First-principles data

Crystal  Space group  Functional  Result
Mg4Pt2InGe  No. 187  r2SCAN  shear modulus G 46.3 GPa; Young's modulus 119 GPa; Poisson ratio (ν) 0.29; theoretical density 7.50 g/cm^3; incompressibility K 91.3 GPa; universal anisotropy factor A_U 0.52
CaLaAu4  I-4m2  r2SCAN  colour parameter L* 76; CIELAB red-green coordinate a* -3; CIELAB yellow-blue coordinate b* 4; chroma C* 5
Mn3TiS6  No. 146  r2SCAN  saturation magnetisation μ_0M_s 0.83 T; spin polarization at the Fermi level 100 %
La2Au5Zn5  No. 47  r2SCAN  spectral width of the hyperbolic regime 0.00 eV; average imaginary part of the interband relative permittivity (800–2500 nm) 42